Simulation summary

## La₂InCd (P4/mmm)
r2SCAN+D4 results
volume per atom: 30.4 Å^3/atom

## α-RbN₃
PET-MAD-S 1.6 (machine-learned potential) results
volume per atom: 18.7 Å^3/atom

## Mg₂STe (I4̄2d), at 2 GPa
PET-OMAD-S+D3(BJ) (machine-learned potential) results
volume per atom: 25.4 Å^3/atom

## MgNiO₂ (Pmmm), -4.5% uniaxial strain along [001]
DFT-PBEsol results
magnetization M: 0.00 μB per atom